cadmium diarsenide (I4122) | r2SCAN+D4 | V/N 25 Å³ per atom
Ba3Ta2O7 (I4/mmm) | r2SCAN meta-GGA | V/N 15 Å³ per atom